1. TiN (Cm): r2SCAN average Ti-site bond length (5 nearest neighbors) 2.096 Å